| compound | space group | method | theoretical band gap with spin-orbit coupling [eV] |
|---|---|---|---|
| SnAgLu | P6₃mc | HSE06 hybrid DFT | 0.00 |
| PtSrN | P4₂/mmc | HSE06 hybrid DFT | 0.00 |
| Ca₈SbAs₅ | I4̄ | r2SCAN+rVV10 | 0.00 |
| Au₂Ag₃Cu₄ | C2/m | r2SCAN meta-GGA | 0.00 |